Simulation summary

Crystal & Symmetry & System & Method & Remark & Result \\
\hline
marcasite FeS2 & Pnnm & P on S's site & r²SCAN with HSE06 band edges & further charges may be stable & (0/−) acceptor level above the valence band 1.00 eV; (0/−) acceptor level below the conduction band 1.23 eV \\
α-yttrium fluorosulfide & P4/nmm & Y monovacancy & r²SCAN with HSE06 band edges & further charges may be stable & FWHM at room temperature of the luminescence from electron capture by a centre of charge -2 0.45 eV \\
Ba2BiIrO6 & P-1 & (111) surface, ending in half a plane of Bi over Ba & r2SCAN & - & m$_{loc}$ of the uppermost Ir sites 0.74 Bohr magnetons \\
Ir$_2$SrB$_2$ & Fddd & (010) surface plane, B-terminated, with SrIr$_2$ beneath & r2SCAN & - & tensile surface stress τ averaged over in-plane directions 2.5 N/m \\
rock-salt barium telluride & - & Te monovacancy & r²SCAN+rVV10 with HSE06 band edges & further charges may be stable & FWHM at room temperature of the luminescence from electron capture by a centre of charge +2 0.32 eV \\
tin disulfide & Fd$\bar{3}$m & Al substitutional on Sn & r²SCAN with HSE06 band edges & - & zero-phonon energy for electron capture at a centre of charge 0 1.36 eV; lattice relaxation energy for electron capture by the 0 charge state 0.69 eV; ⟨ħω⟩ (e⁻ capture, initial q = 0) 30 meV; HR factor S, lower limit (e⁻ capture, charge state 0) 23.1; classical barrier for nonradiative electron capture in the 0 charge state 0.16 eV; peak photon energy emitted if electron capture by the 0 charge state is radiative 0.67 eV \\
ordered ZnTe$_{0.5}$Se$_{0.5}$ & I$\bar{4}$2d & Li substitutional on Zn & r²SCAN+rVV10 with HSE06 band edges & - & (0/−) acceptor level above the valence band 0.06 eV; (0/−) acceptor level below the conduction band 2.23 eV \\
TiSrGeO$_5$ & P2$_1$/c & neutral O monovacancy, site 4e at 0.05 0.18 0.58, O-rich & r2SCAN & - & unrelaxed formation energy E$_f$ 4.89 eV; change in total magnetization 0.0 Bohr magnetons \\
palladium iodate & Pbca & O monovacancy, site 8c at 0.18 -0.01 0.45 & r²SCAN+rVV10 with HSE06 band edges & - & zero-phonon line for hole capture in charge state -1 2.04 eV; lattice reorganization energy λ (h⁺ capture, initial q = -1) 0.41 eV; average phonon energy ⟨ħω⟩ for hole trapping at a defect of charge -1 57 meV; lower limit of the Huang-Rhys parameter for hole capture at q = -1 7.1; classical activation energy for non-radiative capture of a hole by the defect with charge -1 1.65 eV; photoluminescence peak energy for radiative recombination of a valence-band hole with the defect in charge state -1 1.63 eV \\
wurtzite indium arsenide & - & In interstitial, in the growth that favours it most & r²SCAN+rVV10 with HSE06 band edges & further charges may be stable & formation energy (charge +3, Fermi level at VBM) 1.90 eV; formation energy (charge +2, Fermi level at VBM) 1.30 eV; formation energy (charge +1, Fermi level at VBM) 1.19 eV; formation energy (charge 0, Fermi level at VBM) 1.66 eV \\
cubic BaF2 & Fm-3m & interstitial Ba & r²SCAN with HSE06 band edges & further charges may be stable & (2+/+) double donor level above the valence band 7.04 eV; (2+/+) double donor level below the conduction band 1.73 eV; (+/0) donor level above the valence band 7.57 eV; (+/0) donor level below the conduction band 1.20 eV \\
CoAgF$_3$ & R$\bar{3}$c & (01$\bar{1}$2) surface plane, AgF-terminated, with F beneath and, on the other side, F-terminated, with Co beneath & r²SCAN+U & - & surface energy averaged over both terminations 0.58 J m-2; average tensile surface stress (τ$_{11}$ + τ$_{22}$)/2 0.6 N/m \\
KPaAs$_2$O$_8$ & P$\bar{3}$m1 & O monovacancy, site 2d at 1/3 2/3 0.01 & r²SCAN with HSE06 band edges & further charges may be stable; The perfect crystal gains by a distortion that a defect or a carrier set off in another calculation, so it is probably unstable at 0 K, and these numbers are for the undistorted form; Its formation energy is below zero at every Fermi level, so either the crystal takes up this defect in bulk, or a competing phase that would limit it isn't listed & FWHM at room temperature of the luminescence from electron capture by a centre of charge +1 0.79 eV \\
CdAg$_2$SiSe$_3$S & Cm & Se monovacancy, site 2a at 0.67 0 0.24, in the growth that favours it most & r²SCAN+rVV10 with HSE06 band edges & - & formation energy (charge +2, Fermi level at VBM) 1.33 eV; formation energy (charge +1, Fermi level at VBM) 1.85 eV; formation energy (charge 0, Fermi level at VBM) 1.73 eV; formation energy (charge -1, Fermi level at VBM) 2.88 eV; formation energy (charge -2, Fermi level at VBM) 4.33 eV \\
ZrGeTe$_3$Se & Cmc2$_1$ & - & HSE06 & - & calculated monolayer bandgap E$_g$ 1.33 eV \\
MnSb$_2$F$_{12}$ & P$\bar{1}$ & (011) surface plane, F-terminated, with F and F beneath, from the bulk band edges & HSE06 & - & electron affinity 5.58 eV \\
cadmium cyanamide & R$\bar{3}$m & Li substitutional on Cd, in equilibrium with the phases into which the crystal would decompose & r²SCAN with HSE06 band edges & - & formation energy (charge 0, Fermi level at VBM) 2.03 eV; formation energy (charge -1, Fermi level at VBM) 2.12 eV \\
niobium indium carbide MAX phase & - & (10$\bar{1}$1) surface plane, terminated by a half-occupied layer of C, with In beneath & r2SCAN & - & E$_{vac}$ − E$_F$ 4.20 eV \\
Ba$_2$Si$_5$N$_8$ & Pmn2$_1$ & Tb substitutional on Ba, site 2a at 0 0.14 0.37 & HSE06 & further charges may be stable; 4f levels left out & (+/0) donor level above the valence band 3.51 eV; (+/0) donor level below the conduction band 0.62 eV \\
CuPt$_7$ & Fm$\bar{3}$m & (111) surface plane, Pt$_3$Cu-terminated, with 4 Pt beneath and, on the other side, terminated by 4 Pt, with Pt$_3$Cu beneath & r2SCAN & - & surface energy averaged over both terminations 1.72 J m-2; average tensile surface stress (τ$_{11}$ + τ$_{22}$)/2 4.6 N/m \\
Al$_3$NaCs$_2$F$_{12}$ & R$\bar{3}$m & (01$\bar{1}$2) surface plane, terminated by a half-occupied layer of F, with F beneath, from the bulk band edges & r2SCAN & - & electron affinity 1.02 eV \\
GaInCuAgTe$_4$ & I$\bar{4}$ & Sn substitutional on In & r²SCAN+rVV10 with HSE06 band edges & - & emission linewidth at room temperature for hole capture by the 0 charge state 0.21 eV \\
CuKS & Pnma & K monovacancy, in the growth that favours it most & r²SCAN+rVV10 with HSE06 band edges & further charges may be stable & formation energy ΔE$_f$ with the Fermi level at the center of the bandgap 1.24 eV \\
ordered ZnSn$_{0.5}$Ge$_{0.5}$N$_2$ & Pmn2$_1$ & (120) surface plane, ZnN-terminated, with Sn, N and ZnN beneath & r2SCAN & - & energy of filled surface states above the top of the valence band 0.13 eV; energy of the lowest unoccupied surface state below the CBM 0.13 eV; tensile surface stress τ averaged over in-plane directions -0.4 N/m \\